A Si atom (bonded to 4 Si at 2.36 to 2.43 Å; 2.6 Å from the defect's centre; 1.5 Å into the Si from the interface) at interstitial H (charge -1; 0.5 Å into the amorphous SiO2 from the interface) in a stack of SiO2 on (111) silicon was studied in r2SCAN ΔSCF on HSE06 geometries (remark: atoms' shifts narrowly missed their lab check; one small model of the interface; the frozen core made Si's shifts 12% too large in test molecules), where its core-level Si 2p binding-energy shift (relative to the mean line inside the Si without the defect) equals -0.97 eV. Within r2SCAN ΔSCF on HSE06 geometries, a Si atom (bonded to 4 C at 1.88 to 1.94 Å; 2.1 Å from the defect's centre; 3.1 Å into the 4H-SiC from the interface at the Si face (0001) of 4H-SiC) at interstitial H (charge +1; 4.5 Å into the 4H-SiC from the interface at the Si face (0001) of 4H-SiC) in a stack of nitrided SiO2 layer on the basal faces of 4H-SiC (remark: atoms' shifts narrowly missed their lab check; one small model of the interface; the frozen core made Si's shifts 12% too large in test molecules) is found to have a core-level Si 2p binding-energy shift (relative to the mean line inside the 4H-SiC without the defect) of 0.83 eV.